DFT results

[DFT-PBEsol] RuRhAl2 in Fm-3m: ΔHf = -0.91 eV atom⁻¹
[HSE06@PBE] K2ZnO2 in Immm: calculated bandgap = 2.00 eV
[HSE06@PBE] CaAl2HfO6 in Imm2, +2.4% uniaxial strain along [100], other dimensions held: calculated bandgap = 6.01 eV
[PET-OMat-S+D3(BJ) (machine-learned potential)] ScSb3Se3Te3 in R3m: K0 = 39 GPa
[revPBE] Sn3SSe5, sheet, +2% biaxial strain in its plane: directionally averaged hole effective mass (harmonic mean) = 0.402 m_e
[DFT (r2SCAN)] PdPb2 in I4/mcm, -0.5% biaxial strain in the (001) plane: out-of-plane strain normal to (001) = 0.538 %
[DFT-PBE] Zn3SeTe2 in C222: ΔHf = -0.38 eV atom⁻¹
[SevenNet-l3i5+D3(BJ) (machine-learned potential)] Cu2SnGeO6 in R3: frequency of the lowest Γ-point optical mode (negative values denote imaginary frequencies) = 97.06 cm⁻¹
[PBE0] GeSi3 in Cm, under uniaxial strain of -2% in the [001] direction: calculated bandgap = 1.58 eV
[DFT (r2SCAN)] NaBiO3 (sodium metabismuthate) in R3c (remark: doubtful): directionally averaged hole effective mass (harmonic mean) = 6.331 m_e
[SevenNet-0 (machine-learned potential)] PtRuNi2Si4 in Pm: modulus of rigidity (Hill average) = 45.83 GPa, Hill Young's modulus EH = 125.8 GPa
[DFT-PBE] Au2CuSn in C2/m, at p = 0.5 GPa: V/N = 18.5 Å³/atom
[GFN1-xTB (tight binding)] ZrTi3O8 in P2/m, (100) plane strained biaxially by +3%: average electron effective mass = 1.70 m_e
[MACE-MPA-0 (machine-learned potential)] Sn3Ge3N8 in R-3m: K0 = 180 GPa
[DFT (r2SCAN)] Ti3Cr2N5 in C2/m (remark: doubtful: it includes the strain energy of another functional's geometry): ΔHf = -1.47 eV atom⁻¹
[DFT-PBE] BiScO3 (bismuth scandium oxide) in Pm-3m: calculated bandgap = 0.65 eV